Computed values

YRu2 [P63/mmc] by DFT-PBEsol => formation energy per atom -0.28 eV atom⁻¹
ZnAlAsS [Pmn21] by r2SCAN+rVV10 => mean atomic volume 21.0 A^3/atom